Simulation summary

DD-r2SCANH with spin-orbit coupling gives orthorhombic BiPS4 (space group Ibca) (structure relaxed with r2SCAN+rVV10) a calculated bandgap energy of 2.08 eV.